Computed values

[DFT (r2SCAN)] barium calcium germanide BaCaGe (space group Pnma, #62): calculated least direct gap = 0.47 eV